Computed values

Formula, Space group, Case, Method, Remark, Result
bare Mo(110), -, "reaction MoOCl4 → MoCl4* + O* at a full inhibitor layer of butanal (bound by butanal → C4H7O* + ½ H2; 5.9 per nm²), 1.54 nm² cell, gas at 10 Pa", transition-state theory on r²SCAN+rVV10, "not checked against measurements; a product has no bond to the surface, and might desorb; an unconfirmed saddle; each molecule is taken to wait as the bound ion; its electronic state is in doubt; with estimated vibrations", log10 of the reverse rate constant in s⁻¹ (400 °C) -0.6
Si–Si cleavage through H3PO4-assisted water attack on Si(SiH3)(OH)2-SiH3 (a molecular model of silicon) in aqueous solution, -, "explicit solvation by 3 extra waters, 1 molar etchant, direct channel, not via an adduct", PBE0-D3(BJ)/SMD//B3LYP-D4, this method missed its lab check, "Gibbs energy barrier at 25 °C (largest rise from the reactants or any minimum reached first) 90.0 kJ/mol; log10 of the Eyring rate per bond in s⁻¹ (25 °C, 1 mol/L of etchant) -3.0"
the CsCl-type RuAl(110) / about 5 Å of melt-quenched TaN / CsCl-type RuAl(110) junction, -, "the lowest in energy of 3 small samples, listed from the bottom up, close-packed rows parallel", RPBE, the same calculation in r2SCAN missed its lab check; a learned potential made the glass; the film has reacted with the leads, rigid work of separation (at the weakest rigid cut) 3.73 J/m²; relaxed work of separation (at the weakest rigid cut) 2.80 J/m²; rigid work of separation (between the lower RuAl and the TaN) 3.73 J/m²; rigid work of separation (between the TaN and the upper RuAl) 4.08 J/m²
loss of Cl⁻ from gaseous SiFClBr2⁻ to give SiFBr2, -, -, ωB97M-V//ωB97X-D3(BJ), not checked against measurements, dissociation energy at 0 K 2.14 eV
gas-phase reaction Fe(vtms)(CO)4 → Fe(CO)4 + SiMe3(vinyl), -, vtms: vinyltrimethylsilane, PBE0-D3(BJ), this method missed its lab check; a ground state's spin is unsure, bond dissociation enthalpy at 298 K 116.1 kJ/mol; reaction entropy at 298 K and 1 bar 217 J/(mol K)
reaction Al(Cp)* → Al* + (Cp)* on Al/Ir-terminated IrAl(110), -, -, r²SCAN+rVV10//rev-vdW-DF2, the same calculation in rev-vdW-DF2 missed its lab check, activation barrier from the adsorbed reactant 1.33 eV; energy of the transition state relative to the gas-phase reactant -2.60 eV
non-crystalline InGaZnO4 formed by cooling at 3 kelvin per picosecond, -, "O atom (bonded to 2 In and 1 Ga; to 1 In and 1 Ga without the defect; 3.53 Å from the defect) at interstitial H (charge +1; as a hydroxyl; nearest metals Zn at 2.4 Å, In at 2.6 Å, In at 2.7 Å, Zn at 2.9 Å and Zn at 3.0 Å)", LAK on r²SCAN geometries, such values missed their lab check; a learned potential made the glass, quadrupole coupling C_Q of ¹⁷O -4.15 MHz
Rb + La system (two neutral atoms in free space), -, "pair energy minus the sum of the isolated-atom energies, lowest state found", scalar-relativistic CCSD(T), not checked against measurements, interaction energy (1 Å apart) 269.4 eV; interaction energy (1.1 Å apart) 187.4 eV; interaction energy (1.2 Å apart) 131.5 eV; interaction energy (1.3 Å apart) 93.21 eV; interaction energy (1.4 Å apart) 66.33 eV; interaction energy (1.5 Å apart) 47.26 eV
4H-SiC, -, "complex formed by fluorine incorporated on the carbon sublattice and interstitial oxygen (F_C–O_i), 4H polytype, charge +1, Cs symmetry, atom: the defect's O, with 2 Si as neighbours", DFT (r2SCAN), -, "single-atom (Einstein) wavenumber (stiffest axis, with all other atoms held) 922 cm-1; single-atom (Einstein) wavenumber (middle axis, with all other atoms held) 570 cm-1; single-atom (Einstein) wavenumber (softest axis, with all other atoms held) 321 cm-1"
wet-etch step in which HF in water breaks the Al-N bond of the AlN cluster model Al(OH)2(H2O)-NHAl(OH)2(H2O), -, "1 M etchant, 3 more waters treated explicitly, bond from the metal to the incoming group forms first", ωB97M-V/SMD//B3LYP-D4, "this method missed its lab check; includes the metal's uptake of water; the metal may hold too few waters; forms with a further bridge, which can be much lower, were left out", electronic energy of the reactant complex relative to the separated reactants -91.2 kJ/mol; electronic energy of the first transition state relative to the separated reactants (Al-F forms and H transfer) -56.7 kJ/mol; electronic energy of the intermediate relative to the separated reactants (with the bond whole and a new group other than water on the metal) -115.0 kJ/mol; electronic energy of the second transition state relative to the separated reactants (Al-N breaks) -66.9 kJ/mol; electronic energy of the product complex relative to the separated reactants -150.9 kJ/mol
silicon dangling bond with two O back-bonds and one Si back-bond near the SiO2/Si(110) interface, -, "1.4 Å into the amorphous SiO2 from interface 1, total charge 0, reaction: Si• + HF → Si-F + H", DFT (r2SCAN), "one path at one site in one model; the released atom ends up bonded, not free; more than one step, with one saddle converged; only H's modes are counted, with one too many at the saddle; not checked against measurements", zero-point correction to the forward barrier (with hydrogen) -0.009 eV; zero-point correction to the forward barrier (with deuterium) -0.007 eV; zero-point correction to the reverse barrier (with hydrogen) 0.143 eV; zero-point correction to the reverse barrier (with deuterium) 0.101 eV; zero-point correction to the reaction energy (with hydrogen) -0.152 eV; zero-point correction to the reaction energy (with deuterium) -0.107 eV
gas-phase ion-pair formation e⁻ + AlMe2(OAc) → AlMe(OAc)⁺ + CH3⁻ + e⁻, -, -, CCSD(T)//ωB97X-D3(BJ), not checked against measurements, thermochemical threshold energy at 0 K 9.64 eV
Sb + Pt system (two neutral atoms in free space), -, lowest-energy spin-unrestricted solution found, scalar-relativistic r²SCAN, "spin-contaminated, so the true ground state's may differ", net number of unpaired spins (0.6 Å apart) 1
O-vacancy defect near the interface of an amorphous SiO2 film on amorphous InGaZnO4, -, "in the amorphous InGaZnO4, 1.2 Å away from interface 2", DFT (r2SCAN), one site in one model; one charge is only metastable; the glass itself may hold the carrier; an unsure charge correction; the same calculation in HSE06 missed its lab check, transition level above valence band of amorphous InGaZnO4 (0/-1) 2.47 eV; transition level above valence band of amorphous InGaZnO4 (0/-2) 2.10 eV; transition level above valence band of amorphous InGaZnO4 (-1/-2) 1.74 eV
reaction Ru(cymene)(chd)* + O* → Ru(cyclo[C(C(CH3)2)CHCHC(CH3)CHCH])(chd)* + OH* on Ru(10-11), -, "chd: 1,3-cyclohexadiene, cymene: p-cymene", optB88-vdW//rev-vdW-DF2, the same calculation in rev-vdW-DF2 missed its lab check, activation barrier from the separately adsorbed reactants 1.44 eV
reaction AlH(CH3)2* + CuCl* → AlH(CH3)2Cl* + Cu* on the Al-terminated θ-CuAl2(001) surface, -, -, RPBE//rev-vdW-DF2, this method puts whole depositions too far uphill; an adsorbate has partly split; the surface itself rearranges, reaction energy (each species adsorbed separately) 0.09 eV
Zn(C2H5)2 + HCOOH → Zn(C2H5)(HCOO) + C2H6 (gas-phase protonolysis), -, -, ωB97M-V//ωB97X-D3(BJ), -, Eckart tunneling factor at the highest transition state (100 °C) 1; Eckart tunneling factor at the highest transition state (200 °C) 1; Eckart tunneling factor at the highest transition state (300 °C) 1; Eckart tunneling factor at the highest transition state (400 °C) 1
an interstitial O2 molecule in amorphous In-Ga-Zn oxide (In:Ga:Zn = 1:3:2), -, "at a site beside a void where it rests at charge 0 as a triplet O2 molecule, with O bonded to no metal, and O bonded to no metal", HSE06 (relaxed in HSE06), "a learned potential made the glass; not checked against measurements, and a related check on crystals missed; one site in one model", transition level below conduction band (0/-2) 0.92 eV; transition level below conduction band (0/-1) 0.66 eV; transition level below conduction band (-1/-2) 1.17 eV
gaseous Mn(OH)2, -, name: dihydroxomanganese, r²SCAN-D4//ωB97X-D3(BJ), not checked against measurements, vertical ionization energy 9.35 eV; adiabatic ionization energy 8.80 eV; vertical electron affinity 0.55 eV; adiabatic electron affinity 0.70 eV; anion vertical detachment energy 0.81 eV
beta-Si3N4, -, "complex formed by a silicon-on-nitrogen antisite defect and a vacant nitrogen site (Si_N–Vac_N), charge -1, spin 1/2, on the N site with 3 Si at a mean 1.74 Å and the N site with 3 Si at a mean 1.74 Å, about C1 symmetry, nucleus: Si with 3 Si at 2.17 to 2.21 Å, part of the defect, 2.54 Å from the atom with the most spin", r²SCAN on HSE06 geometries, this charge is never the stable one; the isotropic part lacks core polarization, isotropic ²⁹Si hyperfine coupling a -145 MHz; axial ²⁹Si hyperfine coupling b (A∥ = a + 2b) 5.85 MHz
gas-phase dissociative electron attachment e⁻ + GaMe2(NHMe) → GaMe(NHMe) + CH3⁻, -, -, ωB97M-V//ωB97X-D3(BJ), not checked against measurements, thermochemical threshold energy at 0 K 3.23 eV
NiAl, "Pm-3m, #221", "free-standing 0.72 nm thick (100) film, 5 atomic planes, Al termination on each side, ordered F adsorption on the top surface at 6.1 atoms nm⁻², [010] transport at 300 K", DFT (r2SCAN), not checked against measurements, ballistic conductance per width (Fermi level shifted by -0.2 eV) 8.62 G₀/nm; ballistic conductance per width (Fermi level shifted by -0.1 eV) 7.43 G₀/nm; ballistic conductance per width (Fermi level shifted by +0.1 eV) 8.37 G₀/nm; ballistic conductance per width (Fermi level shifted by +0.2 eV) 8.63 G₀/nm
Al on Sn's site in free-standing monolayer 1T-SnS2, -, -, dielectric-dependent range-separated hybrid r²SCAN, one charge is never the lowest in HSE06 (negative U); such values missed their lab check, transition level above valence band (+1/0) 1.71 eV; transition level below conduction band (+1/0) 1.88 eV; transition level relative to the vacuum level (+1/0) -6.32 eV; transition level above valence band (0/-1) 1.28 eV; transition level below conduction band (0/-1) 2.31 eV; transition level relative to the vacuum level (0/-1) -6.75 eV
NiCl2(10-14) + 1 NiCl2 unit, -, "reaction Ni(py)* + 2 Cl* → NiCl2(py)(g) (py = pyridine) at the added Ni atom (originally bonded to 4 Cl), cell area 1.44 nm²", RPBE//r²SCAN+rVV10, not checked against measurements, desorption energy of the etch product 0.27 eV
the gas-phase dissociative electron attachment e⁻ + CFClBrI → CFClI + Br⁻, -, -, ωB97M-V//ωB97X-D3(BJ), not checked against measurements, thermochemical threshold energy at 0 K -0.78 eV
polar orthorhombic (Pca21) Hf0.5Zr0.5O2 with La on 6.25% of the cation sites and compensating vacancies on 1.56% of the O sites, -, "(111) film at 0% biaxial strain, one quasi-random Hf15Zr15La2O63 cell, uniform polarization reversal through the tetragonal structure", r²SCAN+rVV10, not checked against measurements; the tetragonal structure is distorted, "switching barrier 59.6 meV per formula unit; energy of the reversed state relative to the start, with the dopants left in place 45.0 meV per formula unit; spontaneous polarization (half the charge switched along c) 47.3 μC/cm²; spontaneous polarization (normal to the film) 27.5 μC/cm²"
Si vacancy on the Ca/Si-terminated (001) surface of CrB-type CaSi, -, bulk-truncated surface, RPBE, not checked against measurements; this ideal face wouldn't be stable in equilibrium, "effective formation energy (against the bulk, stoichiometric crystal at 300 °C) 0.05 eV"
monoclinic ZrO2, "P21/c, #14", "silicon incorporated on the zirconium sublattice (Si_Zr), total magnetic moment 0 μB for q = 0 and 1 μB for q = -1, metastable configuration at q = 0", DD-r²SCAN, -, transition level above valence band (0/-1) 4.79 eV; transition level below conduction band (0/-1) 1.22 eV
an extra Ge atom in amorphous WN, -, "relaxed from the largest voids, mean over sites", RPBE on r²SCAN geometries, not checked against measurements; a learned potential made the glass, solution energy (against bulk Ge) 1.41 eV
2×1-reconstructed clean Si(001), -, "reaction SiH2Cl2(g) → SiHCl2* + H* (dissociative adsorption) at neighbouring atoms of two dimers in one row (bare Si and bare Si), surface supercell of 2.36 nm²", HSE06-D3(BJ)//r²SCAN+rVV10, not checked against measurements, adsorption energy before reaction (negative if bound) -0.58 eV
a-HfO2 with OH coverage of 6.7 nm⁻², -, "surface Hf atom (bonded to 6 O, and to F of the adsorbate; 3.3 Å below the adsorbate-free surface's top heavy atom) beside intact adsorbed CHF3, coverage = 0.84/nm2", r²SCAN ΔSCF on r²SCAN+rVV10 geometries, "its lab check passed, but had no case like this; one small patch, and a learned potential made the glass; less sure for a transition metal in a compound", core-level Hf 4f7/2 binding-energy shift (relative to the substrate's own line) 0.30 eV; initial-state part of the Hf 4f7/2 shift (relative to the substrate's own line) 0.19 eV; final-state (screening) part of the Hf 4f7/2 shift (relative to the substrate's own line) 0.11 eV
reaction TiCpNCl* → TiCpN* + Cl* on N/Ti-terminated TiN(100), -, -, rev-vdW-DF2, this method puts whole depositions too far uphill, reaction energy (each species adsorbed separately) 0.93 eV